Calculated properties

Q: What does an optimally tuned hybrid with spin-orbit coupling give for SnGe3O8 (space group P-421m)?
A: The computed band gap is 4.08 eV.

Task: estimate the HSE result for PdCaF$_{6}$ (space group No. 148).
Answer: computed least direct gap 4.51 eV